DFT results

Within rev-vdW-DF2, HCO adsorbed on Rh(211) precovered with 1.7 (MeCp) per nm² (1.78 nm² cell) (remark: the layer rearranges into a lower form than its reference) is found to have a d(C_ads–Rh_surf), shortest of 1.91 angstrom, a d(O_ads–Rh_surf), shortest of 2.13 angstrom, a r(C–H) within the adsorbate of 1.12 angstrom and a r(C–O) within the adsorbate of 1.26 angstrom.